Compound & Case & Theory & Remark & Ground-state charge state in the p-type limit (E_F at the Si VBM) [e] & Defect charge state with the Fermi level at the Si conduction band edge [e] \\
\hline
Si DB with three O nearest neighbours near the Si(001)/SiO2 interface (model #4) & 3.3 Å from interface 1 on the amorphous SiO2 side & HSE & one site in one model; shallow levels aren't counted; its depth differs with its charge & 1 & 0.00 \\